r²SCAN+D3(BJ)+SOC gives a Na-for-Bi substitution in anti-ThCr2Si2-type La2BiO2 (1 out of 5) an electronic DOS in a window of about ±0.4 eV centered on the Fermi energy of 0.186 states/eV per atom. optB88-vdW predicts that the (110) surface of NbV2Mo (space group P4/mmm) (4.3 Å film) has a computed band gap E_g of 0.0 eV. r2SCAN predicts that the (110) surface of DyS (space group Fm-3m) (3.9 Å film) (remark: not the ground state) has a vacuum work function of 2.3 eV. PET-MAD-S 1.6 (machine-learned potential) predicts that a neutral Ti-on-Ru antisite in TiRuRhZn (space group P4mm) (32-atom cell, from the pure elements) has a formation energy E_f of 0.7 eV.